DFT results

At the GGA-PBEsol level, ordered Hf0.2Zr0.8O2 (No. 166) shows a hole mass (harmonic mean over directions) of 0.708 m_e. According to LDA, ordered W0.5Mo0.5S0.25Se1.75 (No. 6) ((001)-plane biaxial strain: +4.5%, cell clamped out of plane) has a hole mass (harmonic mean over directions) of 0.756 m_e. According to PBE+D3(BJ), PtZrS4 (No. 10) (under biaxial strain of -1.5% in the (100) plane) has a hole mass (harmonic mean over directions) of 0.540 m_e, an energy relative to the unstrained cell of 4.044 meV/atom and a mean in-plane stress, positive in tension of -2.230 GPa. According to PW91, HfGeO4 (P-4m2) (remark: doubtful) has a hole mass (harmonic mean over directions) of 1.679 m_e. According to PBE+D3(BJ), ordered ZnS0.5Se0.5 (No. 115) (under biaxial strain of -1.5% in the (110) plane) has a hole mass (harmonic mean over directions) of 0.322 m_e, an energy relative to the unstrained cell of 2.508 meV/atom and a mean in-plane stress, positive in tension of -1.272 GPa. At the GGA-PBE level, Rb2O (R-3m) (remark: doubtful: the gap is so narrow that the bands may be inverted) shows a hole mass (harmonic mean over directions) of 4.831 m_e. At the GGA-PBEsol level, a 2D sheet of BiAs5Se2Te7 (remark: doubtful: two programs disagree under PBEsol) shows a hole mass (harmonic mean over directions) of 0.820 m_e. At the GGA-PBEsol level, Al3ScZn2O8 (No. 166) shows a hole mass (harmonic mean over directions) of 1.317 m_e. At the GGA-PBEsol level, lithium zinc phosphate (No. 82) (ε_[001] = +1%, uniaxial) shows a hole mass (harmonic mean over directions) of 2.717 m_e, an energy relative to the unstrained cell of 0.134 meV/atom and a uniaxial stress, positive in tension of 0.459 GPa. At the LDA level, ordered Cd0.875Zn0.125S (No. 156) ((11-20)-plane biaxial strain: +1.6%, cell clamped out of plane) shows a hole mass (harmonic mean over directions) of 0.289 m_e, an energy relative to the unstrained cell of 5.460 meV/atom and a mean in-plane stress, positive in tension of 2.236 GPa. According to r²SCAN, SnSi5C6 (No. 5) (under biaxial strain of +0.8% in the (100) plane) has a hole mass (harmonic mean over directions) of 0.484 m_e, an energy relative to the unstrained cell of 2.224 meV/atom and a mean in-plane stress, positive in tension of 4.073 GPa. At the LDA level, ordered Sn0.5Si0.5O2 (No. 3) shows a hole mass (harmonic mean over directions) of 4.553 m_e. According to rev-vdW-DF2, ScGe2SbS5 (No. 156) has a hole mass (harmonic mean over directions) of 1.208 m_e. According to GGA-PBE, scandium tantalate (No. 4) (remark: doubtful) has a hole mass (harmonic mean over directions) of 3.531 m_e. According to revTPSS, ordered Sn0.125Si0.875C (No. 160) (+3.6% shear, axes [0001] and [1-100]) has a hole mass (harmonic mean over directions) of 0.595 m_e. At the GGA-PBEsol level, Ti2SnBaO6 (No. 123) (remark: doubtful) shows a hole mass (harmonic mean over directions) of 0.845 m_e. At the GGA-PBEsol level, SrKCO3F (No. 187) (ε_[0001] = +4.5%, uniaxial) (remark: doubtful) shows a hole mass (harmonic mean over directions) of 1.747 m_e. According to GGA-PBEsol, RuOS (No. 31) (remark: doubtful) has a hole mass (harmonic mean over directions) of 2.353 m_e. According to GGA-PBE, Li2PbTeO6 (R3) (remark: doubtful) has a hole mass (harmonic mean over directions) of 2.607 m_e. According to LDA, AlScIn2O6 (No. 8) (ε_[100] = -1%, uniaxial) (remark: doubtful) has a hole mass (harmonic mean over directions) of 2.843 m_e. According to GGA-PBEsol, Ga2AlP3 (No. 119) (under biaxial strain of +3% in the (001) plane) has a hole mass (harmonic mean over directions) of 0.242 m_e, an energy relative to the unstrained cell of 14.25 meV/atom and a mean in-plane stress, positive in tension of 3.705 GPa. At the GGA-PBEsol level, ordered PbHf0.5Ti0.5O3 (No. 99) shows a hole mass (harmonic mean over directions) of 0.512 m_e and an energy relative to the P4/mmm structure of -33.54 meV/atom. At the GGA-PBEsol level, ZnPb2Se3 (No. 156) shows a hole mass (harmonic mean over directions) of 0.537 m_e. According to GGA-PBEsol, ordered GaP0.5As0.5 (No. 115) (under biaxial strain of +1% in the (100) plane) has a hole mass (harmonic mean over directions) of 0.132 m_e, an energy relative to the unstrained cell of 2.207 meV/atom and a mean in-plane stress, positive in tension of 1.639 GPa. At the GGA-PBEsol level, lithium niobate (No. 148) (at the lattice parameters of LiAsO3) (remark: doubtful) shows a hole mass (harmonic mean over directions) of 1.817 m_e. According to LDA, BIn2N3 (No. 156) has a hole mass (harmonic mean over directions) of 0.198 m_e. When unstrained SiC (6H, P63mc) is measured, the hole mass is 1 m_e. At the optB88-vdW level, 8H-SiC (P63mc) (+1.5% uniaxial strain along [11-20]) shows a hole mass (harmonic mean over directions) of 0.578 m_e. At the LDA level, Pb2SnTiO6 (P4/mmm) shows a hole mass (harmonic mean over directions) of 0.449 m_e. At the r2SCAN+rVV10 level, InScSi2O7 (No. 15) shows a hole mass (harmonic mean over directions) of 2.721 m_e. At the GGA-PBE level, ordered PbZr0.6Ti0.4O3 (No. 160) (under biaxial strain of +2.4% in the (0001) plane) (remark: doubtful) shows a hole mass (harmonic mean over directions) of 0.883 m_e. At the PBE+D3(BJ) level, gold(I) iodide (No. 138) shows a hole mass (harmonic mean over directions) of 0.492 m_e. According to rev-vdW-DF2, h-BN (P63/mmc) (+0.8% uniaxial strain along [11-20]) (remark: doubtful) has a hole mass (harmonic mean over directions) of 1.160 m_e.